Calculated properties

* chalcopyrite CuAlSe₂ (I4̄2d, no. 122), B atom occupying an Al lattice site (BAl), 1 of 8 replaced: PET-OMAD-S (machine-learned potential) ΔE_sub 2.14 eV